* FrYSe$_{2}$ (space group R$\bar{3}$m): r2SCAN+rVV10 shifted to the HSE06 gap direct absorption edge (α = 1 μm⁻¹) 3.14 eV, calculated absorption onset relative to the band gap 0.53 eV, direct absorption edge (α = 10 μm⁻¹) 3.31 eV, α$_{dir}$(589 nm) 0.00 per μm, ideal solar conversion efficiency of a 0.5 micron thick PV cell without phonon-assisted absorption 2.8 %
* Sc$_{2}$N (space group I4$_{1}$/amd): DFT-HSE06 calculated energy gap 0.00 eV
* Ti$_{2}$RhZn (space group P4/mmm): DFT-r2SCAN Ti 3d PDOS per atom integrated over occupied states 3.0, mean energy of the filled titanium 3d states measured from the Fermi level -2.08 eV, Rh 4d PDOS per atom integrated over occupied states 8.3, mean energy of the filled rhodium 4d states measured from the Fermi level -3.51 eV, Zn 3d PDOS per atom integrated over occupied states 9.9, mean energy of the filled zinc 3d states measured from the Fermi level -7.50 eV
* Sr$_{2}$Ca$_{4}$La (space group P3m1): DFT-r2SCAN formation energy from the elements 0.02 eV per atom
* Cs$_{2}$CaGeBr$_{6}$ (space group Fm$\bar{3}$m): r2SCAN+rVV10 mean Bader atomic volume of cesium 40.6 Å³, mean Bader atomic volume of calcium 13.3 Å³, mean Bader atomic volume of germanium 16.7 Å³, mean Bader atomic volume of bromine 39.8 Å³
* Y$_{7}$RuBr$_{12}$ (space group R$\bar{3}$): r2SCAN+rVV10 formation energy from the elements -1.80 eV per atom
* Ca$_{2}$Cu$_{2}$Si$_{3}$ (space group Cmcm): DFT-r2SCAN ε$_{2}$^inter(0.5 eV) 18, ε$_{2}$^inter(0.75 eV) 19, ε$_{2}$^inter(1 eV) 17, ε$_{2}$^inter(1.25 eV) 12, ε$_{2}$^inter(1.5 eV) 10, ε$_{2}$^inter(2 eV) 11
* LaAg$_{2}$ (space group P6/mmm): DFT-r2SCAN ε$_{2}$^inter(0.5 eV) 42, ε$_{2}$^inter(0.75 eV) 43, ε$_{2}$^inter(1 eV) 47, ε$_{2}$^inter(1.25 eV) 43, ε$_{2}$^inter(1.5 eV) 17, ε$_{2}$^inter(2 eV) 8.4
* Pt2Ag2Au3 (space group C2/m): DFT-r2SCAN ε$_{2}$^inter(0.5 eV) 62, ε$_{2}$^inter(0.75 eV) 39, ε$_{2}$^inter(1 eV) 30, ε$_{2}$^inter(1.25 eV) 23, ε$_{2}$^inter(1.5 eV) 20, ε$_{2}$^inter(2 eV) 16
* AgIn6Sn3 (space group P21/m), 119Sn Mössbauer spectrum: DFT-r2SCAN mean isomer shift δ with respect to CaSnO$_{3}$ or SnO$_{2}$ 2.52 mm/s
* Sc4Pt3Sn (space group R-3m): DFT-r2SCAN Sc 3d PDOS at E$_{F}$ (states/eV/Sc atom) 0.71, Pt 5d PDOS at E$_{F}$ (states/eV/Pt atom) 0.19, Sn 5s PDOS at E$_{F}$ (states/eV/Sn atom) 0.033, Sn 5p PDOS at E$_{F}$ (states/eV/Sn atom) 0.19
* ScNi3Zn2 (space group P6/mmm): DFT-r2SCAN ε$_{2}$^inter(0.5 eV) 95, ε$_{2}$^inter(0.75 eV) 35, ε$_{2}$^inter(1 eV) 42, ε$_{2}$^inter(1.25 eV) 38, ε$_{2}$^inter(1.5 eV) 29, ε$_{2}$^inter(2 eV) 12
* ZrRh$_{2}$Si$_{2}$ (space group P2$_{1}$/m): DFT-r2SCAN formation energy from the elements -1.00 eV per atom
* ScMoCr4 (space group F-43m): DFT-r2SCAN (remark: metallic, and in good metals electrons carry most of the heat) bulk/shear modulus ratio 2.80, speed of sound (longitudinal) 6.71 km s⁻¹, sound velocity v$_{T}$ (shear mode) 3.30 km s⁻¹, average sound velocity 3.71 km s⁻¹, Θ$_{D}$ 462 K, minimum lattice thermal conductivity κ$_{min}$ 1.3 W/(m·K)
* BaMn$_{2}$Ru$_{4}$O$_{11}$ (space group C2/c): r2SCAN+U calculated energy gap 0.00 eV
* Sr$_{2}$Rh$_{4}$InGe$_{3}$ (space group P$\bar{4}$m2): DFT-r2SCAN volume-normalized absorption cross section of a small nanosphere in water (400–700 nm) 24 μm²/μm³, volume-normalized absorption cross section of a small nanosphere in water (700–1350 nm) 5.3 μm²/μm³
* Zr$_{3}$Al$_{3}$C (space group Fd$\bar{3}$m): DFT-r2SCAN plasma energy ħω_p 2.12 eV, root mean square (RMS) electron velocity on the Fermi surface 1.94 ×10⁵ m/s, ρλ 23.4 ×10⁻¹⁶ Ω m²
* eta-Mo$_{6}$Co$_{6}$C: DFT-r2SCAN electric field gradient (EFG) V$_{zz}$ at molybdenum nuclei 5.71 ×10²¹ V/m², electric field gradient asymmetry η at the molybdenum nucleus 0.21, magnitude of the Mo quadrupole coupling constant 3.04 MHz, highest zero-field quadrupole resonance frequency of the Mo nuclei 0.904 MHz, electric field gradient (EFG) V$_{zz}$ at carbon nuclei 0.00 ×10²¹ V/m²
* K$_{3}$H$_{2}$I$_{3}$ (space group C2/m): r2SCAN+rVV10 shifted to the HSE06 gap refractive index n for 589 nm light polarised at 18° to the c axis 1.69, refractive index n along [010] at λ = 589 nm 1.70, RI at 589 nm (vibration direction 29° from a) 1.72
* Nb$_{14}$RhPd (space group Cmmm): DFT-r2SCAN DOS at the Fermi level 0.89 per eV per atom
* CsLiPu$_{2}$Se$_{4}$ (space group Cmcm): r2SCAN+rVV10 shifted to the HSE06 gap n$_{a}$(589 nm) 2.46, refractive index n along [010] at λ = 589 nm 2.47, n$_{c}$(589 nm) 2.55
* LaSc(BO$_{3}$)$_{2}$ (space group R$\bar{3}$): DFT-r2SCAN electric field gradient (EFG) V$_{zz}$ at oxygen nuclei -5.30 ×10²¹ V/m², electric field gradient asymmetry η at the oxygen nucleus 0.90, magnitude of the O quadrupole coupling constant 3.28 MHz, highest zero-field quadrupole resonance frequency of the O nuclei 0.883 MHz
* PdAu$_{2}$F$_{8}$ (space group C2/m): r2SCAN+rVV10 m$_{dh}$* 3.7 m₀, 300 K effective density of valence-band states N$_{V}$ 1.8e+20 per cm³, spacing between the uppermost valence band and the next one of like spin 0.60 eV
* La3YBi3 (space group P213): r2SCAN+rVV10 La 5d PDOS at E$_{F}$ (states/eV/La atom) 0.86, La 4f PDOS at E$_{F}$ (states/eV/La atom) 0.069, Y 4d PDOS at E$_{F}$ (states/eV/Y atom) 0.73, Bi 6s PDOS at E$_{F}$ (states/eV/Bi atom) 0.007, Bi 6p PDOS at E$_{F}$ (states/eV/Bi atom) 0.063